DFT results

optB88-vdW gives Co6FeNi2 (space group No. 12) a density of states within about 0.4 eV of the Fermi level of 1.105 states/eV per atom, a spin polarisation near the Fermi level of -58.71 % and a largest spin moment on one atom of 2.640 μB.
OFR2 gives SrYPb6 (space group Fm-3m) a density of states within about 0.4 eV of the Fermi level of 0.492 states/eV per atom.